Computed values

Y at the Σ3 (112)[1$\bar{1}$0] symmetric tilt grain boundary of bcc Mo, area per solute atom of 0.73 nm² by r²SCAN (remark: this method missed its lab check) → segregation energy from a substitutional site in bulk Mo (negative if bound) (most stable site) -0.21 eV